DFT results

HfZrC2O8 [I-4m2], at 3 GPa by DFT-PBE → conduction-band effective mass 1.66 m0
Mg2ZnCdO4 (magnesium zinc cadmium oxide) [P-4m2, No. 115], +2% uniaxial strain along [110] by PBE+D3 → conduction-band effective mass 0.25 m0
caesium magnesium bromide (CsMgBr3) [P6_3/mmc, No. 194], on the lattice of CsCdBr3 by DFT-r2SCAN → conduction-band effective mass 0.33 m0
lead zirconate titanate 50/50 (Pb2ZrTiO6) [Pmm2, No. 25], +3% biaxial strain in the (001) plane by DFT-PBEsol (remark: doubtful: the cells may differ in a second way, such as a distortion that only some of them made, so their differences needn't come from the stated change) → conduction-band effective mass 0.93 m0
O8 Si1 Ti3 [P2/m, No. 10], -3.6% biaxial strain in the (001) plane, other dimensions held by DFT-PBEsol (remark: doubtful) → conduction-band effective mass 1.03 m0
SnGeSe4, sheet, +1.2% biaxial strain in its plane by SCAN (remark: doubtful) → conduction-band effective mass 0.37 m0
CdZnSSe [Pmm2], +3.6% uniaxial strain along [010] by DFT-PBE → conduction-band effective mass 0.11 m0
Tl2Ga2SeTe3 [Fmm2] by DFT-PBE (remark: doubtful: the gap is so narrow that the bands may be inverted) → conduction-band effective mass 0.14 m0
Ga3 In1 S1 Se3 [P3m1, No. 156], -2% biaxial strain in the (0001) plane by optB88-vdW → conduction-band effective mass 0.13 m0
Ge3Si3N8 [C2], +4.5% biaxial strain in the (100) plane, other dimensions held by DFT-PBEsol → conduction-band effective mass 0.28 m0
GaAlN2 [Cm], +1% uniaxial strain along [010] by PBEsol+D3(BJ) → conduction-band effective mass 0.25 m0
LaYAl2O6 (lanthanum yttrium aluminum oxide) [P-3m1, No. 164] by DFT (LDA) → conduction-band effective mass 0.41 m0